| formula | space group | case | theory | calculated minimum direct energy gap [eV] |
|---|---|---|---|---|
| Hf3TiO8 | Immm | +0.75% biaxial strain in the (001) plane | DFT-PBE | 2.505 |
| Mg3Zn5O8 | Pm, no. 6 | +2% strain applied along the [001] axis | HSE06@PBE | 3.400 |
| Mg2GeTiO6 | Cc | on the lattice of Mg2GeSiO6 | DFT (LDA) | 3.816 |
| wurtzite SiGe | P63mc | -2.25% uniaxial strain along [1-100], other dimensions held | PW91 | 0.431 |
| PbTiO4 | Cmmm | +1.2% biaxial strain in the (001) plane | hybrid DFT (HSE06) | 2.326 |
| MoSeTe | - | sheet, +1.5% uniaxial strain along a shortest lattice vector | DFT-PBE | 1.220 |
| AlB7N8 | Cm, no. 8 | under 2 GPa | HSE06@PBE | 3.619 |
| In2Ga2PAs3 | Pm, no. 6 | (001) plane strained biaxially by -3.6%, remaining dimensions unchanged | DFT-PBEsol | 0.319 |
| SrCaHf2O6 | Pmm2, no. 25 | - | DFT-PBEsol | 3.867 |
| InGaS2 | P-6m2, no. 187 | (0001) plane strained biaxially by +2%, remaining dimensions unchanged | PBE+rVV10L | 0.700 |
| Al6As5Sb | P3m1 | +1% biaxial strain in the (0001) plane | HSE06@PBE | 1.290 |
| GaIn2N3 | Cmcm, no. 63 | - | r2SCAN+rVV10 | 0.515 |